DFT results

ordered ZnSe₀.₂₅S₀.₇₅ in P4̄3m, Mn interstitial defect, chemically ordered alloy; DD-RSH-CAM (remark: this charge state isn't settled); nearest-neighbour distance d_NN of Mn (neighbour: S), charge +2: 2.38 Å; nearest-neighbour distance d_NN of Mn (neighbour: S), charge +1: 2.36 Å; nearest-neighbour distance d_NN of Mn (neighbour: S), charge -1: 2.43 Å